Crystal; Case; Method; Remark; Ligand uptake energy (negative = exothermic) [eV]
fluorinated monoclinic ZrO2(-111), with 18.0 F per nm²; "reaction Zr(SCH3)2* + F* + CH3SH(g) → Zr(SCH3)3* + HF(g) at a top Zr atom (originally bonded to 6 F; already out on the surface, 6.4 Å from its lattice site), in a rebuilt form of the surface, 1.33 nm² cell"; RPBE//r2SCAN+rVV10; "not checked against measurements; a state may be metastable; includes a rearrangement of the surface; the surface has many rebuilt forms, and lower ones may exist; the surface is metastable, as it has a lower form"; 1.09
β-phase ZrF₄(1̄11); reaction Zr(HCOO)2* + F* + HCOOH(g) → Zr(HCOO)3* + HF(g) at a top Zr atom (originally bonded to 6 F), 1.80 nm² supercell; RPBE//r2SCAN+rVV10; not checked against measurements; 0.43
(011̄2) GaF₃ at the fivefold site; reaction Ga* + en(g) → Ga(en)* (en = ethylenediamine) at a top Ga atom (originally bonded to 5 F), 2.01 nm² supercell; HSE06-D3(BJ)//r2SCAN+rVV10; not checked against measurements; -3.20
fluorinated α-Al₂O₃(0001) with 10.2 F/nm²; reaction Al* + F* + iPrOH(g) → Al(OiPr)* + HF(g) at a top Al atom (originally bonded to 3 F and 3 O), reconstructed surface, 1.37 nm² cell; RPBE//r2SCAN+rVV10; "not checked against measurements; the surface has many rebuilt forms, and lower ones may exist"; -0.17